{"compound": "the reaction Rh(cyclo[CCH2CH2CHCHCH2CH2CH])* → Rh* + cyclo[CCH2CH2CHCHCH2CH2CH]* on Rh(100)", "method": "optB88-vdW//rev-vdW-DF2", "remark": "this method puts whole depositions too far uphill", "reaction energy (each species adsorbed separately) [eV]": 0.19}
{"compound": "Si42C10O64 model of amorphous silicon oxycarbide containing 9 at.% carbon and no hydrogen", "system": "reaction Si-C + H2S → Si-SH + H-C of one molecule with one Si-C bond, at one 2.05 Å Si–C bond selected for a low transition-state energy, attacked Si coordinated by 2 O and 2 C, leaving C by 4 Si at 100°, 101° and 113° to that bond", "method": "PBE0-D3(BJ) on r2SCAN+rVV10 geometries", "remark": "the same calculation in r2SCAN+rVV10 missed its lab check on reaction energies; the glass is a bond-switching model", "reaction energy (from the free gas and the empty glass, negative if favourable) [eV]": 0.08}
{"compound": "O-transfer step from adsorbed CHCCHCHO to the Pt(111) surface, CHCCHCHO* → CHCHCCH* + O*", "method": "r2SCAN+rVV10//rev-vdW-DF2", "remark": "not checked against measurements", "reaction energy (each species adsorbed separately) [eV]": 0.29}
{"compound": "decomposition step of surface-bound cyclic CH(SiI)CHCHCHCH to cyclic CH(Si)CHCHCHCH plus adsorbed I on Si/Ti-terminated Ti5Si3(0001)", "method": "optB88-vdW//rev-vdW-DF2", "remark": "not checked against measurements; the program warned about an electronic state", "reaction energy (each species adsorbed separately) [eV]": -1.18}
{"compound": "otherwise clean AlN(10-10)", "system": "reaction Ga(CH3)2* + H* → GaCH3* + CH4(g) (elimination from an adsorbed fragment; the group's CH3 leaves with the other site's H) at two bonded surface atoms (Al-H and N-Ga(CH3)2), 1.23 nm² cell", "method": "ωB97M-V//r2SCAN+rVV10", "remark": "not checked against measurements; the surface rearranged as it relaxed", "reaction energy (to the separated products) [eV]": 0.93, "reaction energy (to the adsorbed products, before desorption) [eV]": 0.54, "desorption energy of the gaseous product [eV]": 0.39}
{"compound": "(100)-oriented ZrN with a clean surface", "system": "etch step *NH2 + *NH → *N + NH3(g) (NH3 forming from NH2 and a neighbouring NH; once the site has reacted with 3 HF), periodic surface cell, 1.36 nm² in area", "method": "RPBE//r2SCAN+rVV10", "remark": "not checked against measurements; its electronic state is in doubt; the initial surface may have a lower form", "reaction energy (to the separated products) [eV]": 0.22, "reaction energy (to the adsorbed products, before desorption) [eV]": -0.73}
{"compound": "non-crystalline SiO2 with 1 mol of OH per 6 mol of Si (simulation cell Si36O75H6)", "system": "reaction Si-OH + HBr → Si-Br + H2O of one molecule with one Si-OH bond, single reaction site chosen for low E_product, 1.62 Å bond, first shell of attacked Si: 4 O, of leaving O: 1 H and 1 Si, θ(Si–O–H) = 118°", "method": "PBE0-D3(BJ) on r2SCAN+rVV10 geometries", "remark": "the same calculation in r2SCAN+rVV10 missed its lab check on reaction energies; the glass is a bond-switching model", "reaction energy (from the free gas and the empty glass, with the by-product removed to the gas, negative if favourable) [eV]": 0.06}
{"compound": "the reaction SiH3Cl* → SiH3* + Cl* on Si-terminated Mo3Si(110) precovered with 5.9 I per nm²", "system": "1.35 nm² cell", "method": "rev-vdW-DF2", "remark": "not checked against measurements; an adsorbed state may be short-lived", "reaction energy (each species adsorbed separately) [eV]": 1.04}